- LuZrPt3Au in Cm: SevenNet-l3i5 (machine-learned potential) (remark: doubtful: the cell and its end members may not have kept one structure) mixing energy relative to LuZrAu4 and LuZrPt4 in the C2/m structure -35.35 meV atom⁻¹